crystal & space group & case & method & result & expt. \\
\hline
AsO6SbTl6 & Cm & - & DFT (PBE) & lattice constant a 7.015 Å; lattice constant b 9.050 Å; lattice constant c 10.45 Å; density 7.748 g/cm³; mean distance to the nearest neighbour 2.188 Å; β of the conventional cell 101.2 ° & - \\
Co3Cu3FeMo & P-4m2 & - & DFT (PBEsol) & lattice constant a 3.541 Å; lattice constant c 7.211 Å; density 9.535 g/cm³; mean distance to the nearest neighbour 2.495 Å & - \\
CoIrSi2 & P21 & +1% biaxial strain in the (001) plane & DFT (PBEsol) & lattice constant a 4.607 Å; lattice constant b 4.640 Å; lattice constant c 4.525 Å; density 10.55 g/cm³; mean distance to the nearest neighbour 2.356 Å; shortest distance from Co to its first shell of neighbours 2.316 Å & - \\
LaNaO6Ti2 & P4/mmm & - & DFT (PBE) & lattice constant a 3.895 Å; lattice constant c 7.877 Å; density 4.914 g/cm³; mean distance to the nearest neighbour 2.099 Å & - \\
Cl6Cs2InLi & P4/mmm & +1.6% biaxial strain in the (001) plane & DFT (PBEsol) & lattice constant a 5.223 Å; lattice constant c 10.41 Å; density 3.511 g/cm³; mean distance to the nearest neighbour 2.710 Å; shortest distance from In to its first shell of neighbours 2.392 Å; longest distance from In to its first shell of neighbours 2.611 Å & - \\
t-O2Zr & - & -2.4% biaxial strain in the (001) plane & DFT (PBE) & lattice constant a 3.524 Å; lattice constant c 5.328 Å; density 6.184 g/cm³; mean distance to the nearest neighbour 2.047 Å; shortest distance from Zr to its first shell of neighbours 2.047 Å; longest distance from Zr to its first shell of neighbours 2.047 Å & unstrained O2Zr (tetragonal, P42/nmc): a = 5.11 Å (face-centred fluorite-type cell), density 6.1 g/cm³ (theoretical density) \\
Ba3IrMn2O9 & R-3m & - & PBE+U & lattice constant a 5.791 Å; lattice constant c 21.94 Å & - \\
GeSnSTe & P4/mmm & at 4 GPa & DFT (r2SCAN) & lattice constant a 4.154 Å; lattice constant c 5.723 Å; density 5.901 g/cm³; mean distance to the nearest neighbour 2.861 Å & - \\